Computed values

Se for Si in plane 2 (site 3, with 2 Ge and 2 Si as neighbours) at a contact of amorphous Ti0.50(Si,Ge)0.50 on Si0.5Ge0.5, wide sample 6 by a tunnelling model on r²SCAN (VASP, relaxed) => log10 of the contact resistivity in Ω cm² -9.17
In-doped a-Ti0.50Si0.50/Si contact sample 4 (dopant on Si site 4, layer 2, coordination: 1 Ti + 4 Si) by a tunnelling model on r²SCAN (VASP, relaxed, spin orbit: False) => log10 of the contact resistivity in Ω cm² -8.72
B for Si in plane 3 (site 3, with 4 Si as neighbours) at a contact of amorphous Ti0.50(Si,Ge)0.50 on Si0.5Ge0.5, wide sample 6 by a tunnelling model on HSE06 with spin–orbit coupling => log10 of the contact resistivity in Ω cm² -9.19
P substituting for Si in atomic plane 4 of the interface between amorphous Ti0.62(Si,Ge)0.38 and Si0.5Ge0.5 (site 1, coordinated by 2 Ge and 2 Si, sample 1) by a tunnelling model on r²SCAN (VASP, unrelaxed, k points: 4) => log10 of the contact resistivity in Ω cm² -9.47
Sb for Si in plane 3 (site 4, with 4 Si as neighbours) at a contact of amorphous Ti0.50Si0.50 on Si, sample 14 by a tunnelling model on r²SCAN (VASP, relaxed, spin orbit: False) => log10 of the contact resistivity in Ω cm² -9.33
As for Si in plane 5 (site 1, with 1 Ge and 3 Si as neighbours) at a contact of amorphous Ti0.50(Si,Ge)0.50 on Si0.5Ge0.5, sample 4 by a tunnelling model on r²SCAN (VASP, relaxed) => log10 of the contact resistivity in Ω cm² -9.49
substitutional P on Si site 1 of plane 3, with 4 Si nearest neighbors, in sample 3 of an amorphous Ti0.50Si0.50 contact to Si by a tunnelling model on r²SCAN (VASP, relaxed) => log10 of the contact resistivity in Ω cm² -9.43
substitutional As on Si site 1 of plane 2, with 4 Si nearest neighbors, in sample 1 of an amorphous Ti0.50Si0.50 contact to Si by a tunnelling model on r²SCAN (our DFT code, unrelaxed) => log10 of the contact resistivity in Ω cm² -9.46
S for Si in plane 1 (site 7, with 4 Ti and 3 Si as neighbours) at a contact of amorphous Ti0.50Si0.50 on Si, wide sample 1 by a tunnelling model on r²SCAN (VASP, unrelaxed) => log10 of the contact resistivity in Ω cm² -9.35
Ga substituting for Si in atomic plane 2 of the interface between amorphous Ti0.50(Si,Ge)0.50 and Si0.5Ge0.5 (site 1, coordinated by 3 Ge and 1 Si, sample 4) by a tunnelling model on r²SCAN (VASP, relaxed) => log10 of the contact resistivity in Ω cm² -9.16
substitutional B on Si site 1 of plane 3, with 4 Si nearest neighbors, in sample 3 of an amorphous Ti0.50Si0.50 contact to Si by a tunnelling model on r²SCAN (our DFT code, unrelaxed) => log10 of the contact resistivity in Ω cm² -8.92
Al-doped a-Ti0.62Si0.38/Si contact sample 2 (dopant on Si site 2, layer 1, coordination: 3 Ti + 4 Si) by a tunnelling model on r²SCAN (VASP, relaxed) => log10 of the contact resistivity in Ω cm² -8.98
Sb substituting for Ge in plane 3 (site 5, 1 Ge and 3 Si neighbors) at the a-Ti0.50(Si,Ge)0.50/Si0.5Ge0.5 interface, wide sample 6 by a tunnelling model on r²SCAN (VASP, relaxed) => log10 of the contact resistivity in Ω cm² -9.17